formula, case, functional, remark, net Bader charge of the silicon atom under attack [e], AIM charge on the departing carbon atom [e], net atomic charge of the molecule's S from Bader analysis [e], Bader charge on the transferred H atom [e]
non-crystalline SiC hydrogenated to 42 at.% H (cell formula Si40C44H60), "reaction Si-C + H2S → Si-SH + H-C of one molecule with one Si-C bond, product end of the path, representative 1.86 Å Si–C bond, Si with 1 H and 3 C, departing C with 4 Si at 95°, 104° and 109° to the bond", r²SCAN+rVV10, the glass is a bond-switching model, 2.66, -1.95, -0.63, -0.07